Crystal; Space group; System; Method; Remark; Defect formation energy [eV]
Pb3S2Se; P-3m1; neutral Pb monovacancy (V_Pb) (next to 3 S and 3 Se), 24-atom cell, μi = μi(pure element); DFT (PBE); -; 2.33
WTiSe2Te2; P3m1; neutral W-on-Ti antisite, 24-atom cell, from the pure elements; DFT-LDA; doubtful: it includes the strain energy of another functional's geometry; 2.24
AlGa2InP4; P-4m2; neutral Ga on the In site (Ga_In), 32-atom cell, μi = μi(pure element); r2SCAN meta-GGA; doubtful: it includes the strain energy of another functional's geometry; -0.40
Ca2ZnN2; I4/mmm; neutral N vacancy, 25-atom cell, from the pure elements; TPSS; doubtful: it includes the strain energy of another functional's geometry; 1.46
CdMgO6Zn4; P3m1; neutral Mg on the Zn site (Mg_Zn) (site 4 of 4), 36-atom cell, μi = μi(pure element); MACE-MPA-0 (machine-learned potential); -; -2.40
Al3As2Ga2P3; Cm; neutral P on the Ga site (P_Ga) (next to 3 As and 1 P), 30-atom cell, μi = μi(pure element); DFT (PBE); -; 2.46
GeMg2O6Si; Cm; neutral interstitial F atom (F_i), 30-atom cell, μi = μi(pure element); DFT (PBEsol); -; 0.59
β-N4Si3; P63/m; neutral N monovacancy (V_N) (site 2 of 2), 28-atom supercell, Si-rich conditions; DFT (PBE); -; 3.65
Sc2InGaO6; R3; neutral Sc vacancy (site 2 of 2), 40-atom cell, from the pure elements; DFT (PBEsol); -; 13.49
HfN2W; P3; neutral Hf monovacancy (V_Hf) (6-fold site), 36-atom cell, μi = μi(pure element); DFT-LDA; doubtful: it includes the strain energy of another functional's geometry; 5.50
w-BN; -; neutral N self-interstitial (N_i), 36-atom supercell, B-rich conditions; PET-OMat-S (machine-learned potential); -; 10.85
ordered Cs0.25Rb0.75H; Pm-3m; neutral H monovacancy (V_H) (next to 2 Cs and 4 Rb), 32-atom cell, μi = μi(pure element); DFT (PBE); doubtful: it includes the strain energy of another functional's geometry; 1.39
InGaZnO4; R3m; neutral H interstitial, 28-atom cell, from the pure elements; MACE-MPA-0 (machine-learned potential); -; 0.37
Ge2Sb2Te5; Cm; neutral Ge self-interstitial (Ge_i), 36-atom cell, μi = μi(pure element); PET-OMat-S (machine-learned potential); -; -0.07
ordered Hg0.5Zn0.5S; R3m; neutral Hg monovacancy (V_Hg), 28-atom cell, μi = μi(pure element); SevenNet-l3i5 (machine-learned potential); -; 1.59
AlCHfNb; P-3m1; neutral Hf monovacancy (V_Hf), 32-atom cell, μi = μi(pure element); PET-OMAD-S (machine-learned potential); -; 5.17
Ge2N4Si; Pm; neutral N monovacancy (V_N) (site 8 of 8), 28-atom cell, μi = μi(pure element); PET-OMat-S (machine-learned potential); -; 2.20
4H-Ge; -; neutral Ge self-interstitial (Ge_i), 32-atom cell, μi = μi(pure element); SevenNet-l3i5 (machine-learned potential); -; 1.92
theta-Al2O3; -; neutral O monovacancy (V_O) (site 1 of 3), 30-atom supercell, O-rich conditions; DFT (PBE); -; 6.45
WC-type NTa; -; neutral N monovacancy (V_N), 36-atom supercell, N-rich conditions; DFT (PBE); -; 4.73
CSi3; P3m1; neutral C on the Si site (C_Si) (site 3 of 9), 36-atom supercell, C-rich conditions; PET-MAD-S 1.6 (machine-learned potential); -; -0.69
NbS4W; P-6m2; neutral W self-interstitial (W_i), 24-atom cell, μi = μi(pure element); DFT-LDA; doubtful: it includes the strain energy of another functional's geometry; 1.62
Al4CuPt; P4/mmm; neutral interstitial H atom (H_i), 24-atom cell, μi = μi(pure element); MACE-MPA-0 (machine-learned potential); -; 0.43
ordered In0.5Ga0.5P; Pm; neutral Ga on the In site (Ga_In) (site 1 of 3), 24-atom cell, μi = μi(pure element); MACE-MPA-0 (machine-learned potential); -; -0.33
Al2MgS2Se2; I41md; neutral Mg self-interstitial (Mg_i), 28-atom cell, μi = μi(pure element); DFT (PBEsol); -; 1.47
MgZn5O6; P3m1; neutral Zn vacancy (site 5 of 5), 36-atom cell, from the pure elements; PBEsol+D3(BJ); doubtful: it includes the strain energy of another functional's geometry; 6.30
SSe3TaW; P3m1; neutral Se on the S site (Se_S), 24-atom cell, μi = μi(pure element); optB88-vdW; -; 0.59
OZr3; P6322; neutral interstitial C atom (C_i), 24-atom supercell, O-rich conditions; MACE-MPA-0 (machine-learned potential); -; -1.66
ordered Hf0.8Zr0.2N; C2/m; neutral Hf monovacancy (V_Hf) (site 1 of 2), 30-atom cell, μi = μi(pure element); PET-OMat-S (machine-learned potential); -; 2.01
ZrTi2N3; P-3m1; neutral N vacancy (next to 6 Ti), 24-atom cell, from the pure elements; WC; doubtful: it includes the strain energy of another functional's geometry; 3.42
HfZr2TiO8; I-4; neutral Zr vacancy (4-fold site), 24-atom cell, from the pure elements; SevenNet-l3i5+D3(BJ) (machine-learned potential); -; 15.98
PdPtS2Te2; Pm; neutral S on the Te site (S_Te) (9-fold site), 24-atom cell, μi = μi(pure element); PBE+D3(BJ); -; 0.11